Computed values

## monoclinic NiCoSi₄ (C2/m), under +6.75% shear between [010] and [001]
r2SCAN meta-GGA results
electronic density of states near the Fermi level (within about 0.4 eV): 0.169 states/eV per atom

## simple cubic elemental bismuth
r2SCAN meta-GGA results
electronic density of states near the Fermi level (within about 0.4 eV): 0.607 states/eV per atom

## trigonal AgPtRu₂ (P3m1), external pressure of 4 GPa
AM05 results
electronic density of states near the Fermi level (within about 0.4 eV): 0.693 states/eV per atom

## Si11C (Pm), +1% biaxial strain in the (001) plane
SCAN results
electronic density of states near the Fermi level (within about 0.4 eV): 0.041 states/eV per atom